Calculated properties

NiHg3 (space group P-3m1) by DFT-r2SCAN → V/N 22 Å3/atom